When tetragonal TiTa2 in I4/mmm is calculated with r²SCAN, the mean surface energy of the equilibrium shape is 2.30 J/m², the flatness of the equilibrium shape is 1.08, the elongation of the equilibrium shape is 1, the sphericity of the equilibrium shape is 0.97 and the formation energy of a 5 nm particle is 0.400 eV per atom.